DFT results

Crystal	Space group	Functional	Result	lab value
stannous telluride	Pnma	r2SCAN+rVV10	effective mass of electrons in the layer plane 1.2 m_e; electron density-of-states effective mass 0.68 m_e; conduction-band effective DOS at 300 K 1.4e+19 per cm³; energy of the next conduction band above the lowest one 1.36 eV; hole effective mass 0.25 m_e; in-plane hole effective mass 0.18 m_e	SnTe (cubic, Fm-3m): hole mass = 0.13 m_e (first valence band)
diphosphorus triselenide	P21/c	r2SCAN+rVV10	effective mass of electrons in the layer plane 1.5 m_e; electron density-of-states effective mass 3.1 m_e; conduction-band effective DOS at 300 K 1.4e+20 per cm³; energy of the next conduction band above the lowest one 0.00 eV; hole effective mass 1.6 m_e; in-plane hole effective mass 1.3 m_e	-
CrOF	Pmmn	r2SCAN+U+rVV10	effective mass of electrons in the layer plane 1.1 m_e; electron density-of-states effective mass 3.8 m_e; conduction-band effective DOS at 300 K 1.9e+20 per cm³; spacing of the two lowest conduction bands in the spin channel of the CBM 0.14 eV; hole effective mass 1.6 m_e; in-plane hole effective mass 1.0 m_e	-
NH4TiOF3	Pma2	r2SCAN+rVV10	effective mass of electrons in the layer plane 1.4 m_e; electron density-of-states effective mass 4.8 m_e; conduction-band effective DOS at 300 K 2.6e+20 per cm³; energy of the next conduction band above the lowest one 0.22 eV; hole effective mass 2.2 m_e; in-plane hole effective mass 1.4 m_e	-
ordered SnTe0.5Se0.5	Pmc21	r2SCAN+rVV10	effective mass of electrons in the layer plane 0.52 m_e; electron density-of-states effective mass 0.88 m_e; conduction-band effective DOS at 300 K 2.1e+19 per cm³; energy of the next conduction band above the lowest one 0.24 eV; hole effective mass 0.33 m_e; in-plane hole effective mass 0.25 m_e	-
BiAlSe3	Ama2	r2SCAN+rVV10	effective mass of electrons in the layer plane 0.55 m_e; electron density-of-states effective mass 0.94 m_e; conduction-band effective DOS at 300 K 2.3e+19 per cm³; energy of the next conduction band above the lowest one 0.34 eV; hole effective mass 1.1 m_e; in-plane hole effective mass 0.91 m_e	-
C12H8N4Nd2O14	C2/c	r2SCAN+rVV10	effective mass of electrons in the layer plane 12 m_e; electron density-of-states effective mass 9.0 m_e; conduction-band effective DOS at 300 K 6.7e+20 per cm³; energy of the next conduction band above the lowest one 0.00 eV; hole effective mass 4.1 m_e; in-plane hole effective mass 3.1 m_e	-
AgMnBr5	P1	r2SCAN+U+rVV10	effective mass of electrons in the layer plane 17 m_e; electron density-of-states effective mass 9.3 m_e; conduction-band effective DOS at 300 K 7.1e+20 per cm³; spacing of the two lowest conduction bands in the spin channel of the CBM 0.02 eV; hole effective mass 7.6 m_e; in-plane hole effective mass 8.0 m_e	-
C4H7CdN3O6S	P-1	r2SCAN+rVV10	effective mass of electrons in the layer plane 11 m_e; electron density-of-states effective mass 12 m_e; conduction-band effective DOS at 300 K 1.1e+21 per cm³; energy of the next conduction band above the lowest one 0.03 eV; hole effective mass 3.2 m_e; in-plane hole effective mass 3.5 m_e	-
ScUS4	C2/m	r2SCAN+rVV10	effective mass of electrons in the layer plane 5.7 m_e; electron density-of-states effective mass 5.3 m_e; conduction-band effective DOS at 300 K 3e+20 per cm³; spacing of the two lowest conduction bands in the spin channel of the CBM 0.12 eV; effective hole mass for density of states calculations 27 m_e; effective density of states at the valence band edge at 300 K 3.4e+21 per cm³	-
In(TeO3)Br	P21/c	r2SCAN+rVV10	effective mass of electrons in the layer plane 1.2 m_e; electron density-of-states effective mass 1.9 m_e; conduction-band effective DOS at 300 K 6.5e+19 per cm³; energy of the next conduction band above the lowest one 0.00 eV; hole effective mass 3.5 m_e; in-plane hole effective mass 2.6 m_e	-
high-temperature monoclinic chromic iodide	-	r2SCAN+U+rVV10	effective mass of electrons in the layer plane 3.5 m_e; electron density-of-states effective mass 2.6 m_e; conduction-band effective DOS at 300 K 1e+20 per cm³; spacing of the two lowest conduction bands in the spin channel of the CBM 0.02 eV; spin splitting between the conduction band edges 1.60 eV; hole effective mass 1.4 m_e	-
Pd(NO3)2	P21/c	r2SCAN+rVV10	effective mass of electrons in the layer plane 7.9 m_e; electron density-of-states effective mass 17 m_e; conduction-band effective DOS at 300 K 1.8e+21 per cm³; energy of the next conduction band above the lowest one 0.00 eV; hole effective mass 4.3 m_e; in-plane hole effective mass 3.0 m_e	-
Ni5(TeO3)4Br2	C2/c	r2SCAN+U+rVV10	effective mass of electrons in the layer plane 11 m_e; electron density-of-states effective mass 7.7 m_e; conduction-band effective DOS at 300 K 5.4e+20 per cm³; spacing of the two lowest conduction bands in the spin channel of the CBM 0.10 eV; hole effective mass 2.9 m_e; in-plane hole effective mass 2.4 m_e	-
diindium trisulfide	Cmc21	r2SCAN+rVV10	effective mass of electrons in the layer plane 0.19 m_e; electron density-of-states effective mass 0.18 m_e; conduction-band effective DOS at 300 K 2e+18 per cm³; energy of the next conduction band above the lowest one 1.10 eV; hole effective mass 0.96 m_e; in-plane hole effective mass 1.6 m_e	-
YAt2Br	C2/m	r2SCAN+rVV10	effective mass of electrons in the layer plane 0.99 m_e; electron density-of-states effective mass 2.4 m_e; conduction-band effective DOS at 300 K 9.3e+19 per cm³; energy of the next conduction band above the lowest one 0.05 eV; hole effective mass 0.88 m_e; in-plane hole effective mass 1.1 m_e	-
InIrF6	C2/m	r2SCAN+rVV10	effective mass of electrons in the layer plane 0.75 m_e; electron density-of-states effective mass 1.0 m_e; conduction-band effective DOS at 300 K 2.6e+19 per cm³; energy of the next conduction band above the lowest one 0.81 eV; hole effective mass 11 m_e; in-plane hole effective mass 8.8 m_e	-
LiVCl4	P-1	r2SCAN+U+rVV10	effective mass of electrons in the layer plane 13 m_e; electron density-of-states effective mass 17 m_e; conduction-band effective DOS at 300 K 1.8e+21 per cm³; spacing of the two lowest conduction bands in the spin channel of the CBM 1.17 eV; hole effective mass 4.3 m_e; in-plane hole effective mass 3.7 m_e	-
TlNpI6	C2/m	r2SCAN+rVV10	effective mass of electrons in the layer plane 4.0 m_e; electron density-of-states effective mass 3.6 m_e; conduction-band effective DOS at 300 K 1.7e+20 per cm³; spacing of the two lowest conduction bands in the spin channel of the CBM 0.10 eV; hole effective mass 1.2 m_e; in-plane hole effective mass 1.0 m_e	-
KB5O7(OH)2·H2O	P21/c	r2SCAN+rVV10	effective mass of electrons in the layer plane 0.58 m_e; electron density-of-states effective mass 0.57 m_e; conduction-band effective DOS at 300 K 1.1e+19 per cm³; energy of the next conduction band above the lowest one 0.71 eV; hole effective mass 17 m_e; in-plane hole effective mass 14 m_e	-
TiSnO3	P21/m	r2SCAN+rVV10	effective mass of electrons in the layer plane 2.5 m_e; electron density-of-states effective mass 4.9 m_e; conduction-band effective DOS at 300 K 2.7e+20 per cm³; energy of the next conduction band above the lowest one 0.24 eV; hole effective mass 1.2 m_e; in-plane hole effective mass 1.0 m_e	-
SrC4O4·3H2O	P-1	r2SCAN+rVV10	effective mass of electrons in the layer plane 6.4 m_e; electron density-of-states effective mass 4.3 m_e; conduction-band effective DOS at 300 K 2.3e+20 per cm³; energy of the next conduction band above the lowest one 0.06 eV; hole effective mass 8.0 m_e; in-plane hole effective mass 8.8 m_e	-
niobium trisulphide-I	P-1	r2SCAN+rVV10	effective mass of electrons in the layer plane 0.43 m_e; electron density-of-states effective mass 1.2 m_e; conduction-band effective DOS at 300 K 3.4e+19 per cm³; energy of the next conduction band above the lowest one 0.03 eV; hole effective mass 2.1 m_e; in-plane hole effective mass 2.5 m_e	-
Co(HSeO3)2·2H2O	P21/c	r2SCAN+U+rVV10	effective mass of electrons in the layer plane 2.2 m_e; electron density-of-states effective mass 1.4 m_e; conduction-band effective DOS at 300 K 4.4e+19 per cm³; spacing of the two lowest conduction bands in the spin channel of the CBM 0.19 eV; spin splitting between the conduction band edges 0.52 eV; hole effective mass 7.7 m_e	-